Simulation summary

rev-vdW-DF2//r2SCAN+rVV10 run on 4H-SiC(0001):H (1 ML H on the top Si layer) after substitution of 3.1 H nm⁻² by Cl, reaction H(surface) + HCl(g) → Cl(surface) + H2(g), surface area of 0.98 nm² per cell (remark: r2SCAN+rVV10 missed its lab check on metals; on the hexagonally stacked one of this polytype's two terraces) finished: mean reaction energy (from zero up to this coverage) = -0.94 eV, mean reaction energy (from 1.0 per nm² up to this coverage) = -0.94 eV
rev-vdW-DF2//r2SCAN+rVV10 run on initially bare Ru(10-10), after adsorbing 13.1 Cl per nm², reaction Cl(g) → Cl(surface), 0.92 nm² cell (remark: r2SCAN+rVV10 missed its lab check; a rebuilt layer, which a real surface needn't reach; r2SCAN+rVV10's magnetism here may be an artefact) finished: mean reaction energy (from zero up to this coverage) = -3.12 eV
RPBE//r2SCAN+rVV10 run on initially bare β-Si3N4(10-10), after adsorbing 4.5 H per nm², reaction H(g) → H(surface), 1.32 nm² cell (remark: not checked against measurements; a rebuilt layer, which a real surface needn't reach) finished: mean reaction energy (from zero up to this coverage) = -3.79 eV
HSE06//r2SCAN+rVV10 run on initially bare InP(110), after adsorbing 2.7 Cl per nm², reaction HCl(g) → Cl(surface) + 1/2 H2(g), 1.47 nm² cell (remark: r2SCAN+rVV10 missed its lab check on metals; a rebuilt layer, which a real surface needn't reach) finished: mean reaction energy (from zero up to this coverage) = -0.83 eV
RPBE//r2SCAN+rVV10 run on initially bare rutile SnO2(110), after replacing 2.3 O per nm² by S, reaction O(surface) + H2S(g) → S(surface) + H2O(g), surface area of 1.29 nm² per cell (remark: not checked against measurements; sensitive to the slab's thickness) finished: mean reaction energy (from zero up to this coverage) = -0.47 eV, mean reaction energy (from 1.6 per nm² up to this coverage) = -0.39 eV
rev-vdW-DF2//r2SCAN+rVV10 run on initially adsorbate-free p(2×2) buckled-dimer Si₀.₅Ge₀.₅(100), bearing 6.5 adsorbed Cl atoms per nm², reaction HCl(g) → Cl(surface) + 1/2 H2(g), surface area of 1.23 nm² per cell (remark: r2SCAN+rVV10 missed its lab check on metals; one random arrangement of the alloy) finished: mean reaction energy (from zero up to this coverage) = -1.39 eV
RPBE//r2SCAN+rVV10 run on initially unpassivated gold (111) surface with fluorine adsorbed to an areal density of 20.6 atoms/nm², reaction 1/2 F2(g) → F(surface), surface area of 0.87 nm² per cell (remark: r2SCAN+rVV10 missed its lab check; a rebuilt layer, which a real surface needn't reach) finished: mean reaction energy (from zero up to this coverage) = -1.32 eV, mean reaction energy (from 13.7 per nm² up to this coverage) = -1.36 eV
r2SCAN+rVV10 run on Ir(111), with a quarter layer of O in fcc hollows (2×2), after adsorbing 7.9 F per nm², reaction 1/2 F2(g) → F(surface), 1.02 nm² cell (remark: this method missed its lab check; a rebuilt layer, which a real surface needn't reach) finished: mean reaction energy (from zero up to this coverage) = -2.43 eV, mean reaction energy (from 3.9 per nm² up to this coverage) = -2.14 eV